Calculated properties

formula  system  functional  remark  adsorption energy (negative if bound) [eV]
OH adsorbed on dried amorphous SiO2, with strained, exposed Si and 1.4 free OH per nm²  molecularly adsorbed at 0.69 per nm²  RPBE-D3//r2SCAN+rVV10  the same calculation in r2SCAN+rVV10 missed its lab check; one small patch, and a learned potential made the glass; the surface is metastable, as it has a lower form  -1.88